Simulation summary

Ti4WGe3 (space group I4/mcm) was studied in PET-OMAD-S (machine-learned potential) (remark: without LO-TO splitting), where its maximum zone-center phonon frequency (no LO-TO splitting) equals 313 cm-1.

Within PET-MAD-S 1.6 (machine-learned potential), Sr2PdIn2 (space group C2/m) (remark: without LO-TO splitting) is found to have a maximum zone-center phonon frequency (no LO-TO splitting) of 145 cm-1.

Ba2SrSn2Sb4 (space group C2/m) was studied in DFT-PBEsol (remark: without LO-TO splitting), where its maximum zone-center phonon frequency (no LO-TO splitting) equals 133 cm-1.

Within rigid-ion Morse (force field), Gd2ZrO5 (space group Cmcm) (remark: without LO-TO splitting) is found to have a maximum zone-center phonon frequency (no LO-TO splitting) of 795 cm-1.

SrLa3Zn2 (space group P4/mmm) was studied in DFT-PBEsol (remark: without LO-TO splitting), where its maximum zone-center phonon frequency (no LO-TO splitting) equals 123 cm-1.

Within MACE-MPA-0 (machine-learned potential), CaAg2GaS4 (space group I-42m) (remark: without LO-TO splitting) is found to have a maximum zone-center phonon frequency (no LO-TO splitting) of 316 cm-1.

Within MACE-MPA-0 (machine-learned potential), TaVMoC2 (space group R3m) (remark: without LO-TO splitting) is found to have a maximum zone-center phonon frequency (no LO-TO splitting) of 626 cm-1.

Within PET-OMAD-S (machine-learned potential), Zr3TaC2N2 (space group R-3m) (remark: without LO-TO splitting) is found to have a maximum zone-center phonon frequency (no LO-TO splitting) of 661 cm-1.

Bi2S2Se (space group R-3m) was studied in DFT (LDA) (remark: without LO-TO splitting), where its maximum zone-center phonon frequency (no LO-TO splitting) equals 251 cm-1.

Ge2SnTe4 (space group C2/m) was studied in SevenNet-0 (machine-learned potential) (remark: without LO-TO splitting), where its maximum zone-center phonon frequency (no LO-TO splitting) equals 152 cm-1.

Cs2NaFeH6 (space group P-3m1) was studied in DFT-PBEsol (remark: without LO-TO splitting), where its maximum zone-center phonon frequency (no LO-TO splitting) equals 1653 cm-1.

Within MACE-MPA-0 (machine-learned potential), YTi2Rh3 (space group P4/mmm) (remark: without LO-TO splitting) is found to have a maximum zone-center phonon frequency (no LO-TO splitting) of 235 cm-1.